Calculated properties

ZB indium phosphide, Si(In) defect, charge +1, atom: P with 1 Si at 2.30 Å and 3 In at 2.62 to 2.63 Å, 2.3 Å from the defect by HSE06 ΔSCF on r²SCAN geometries (remark: such values missed their lab check, which had only other elements; one k-point can split like atoms by about 0.3 eV) => P 2p core-level shift relative to the perfect crystal 0.68 eV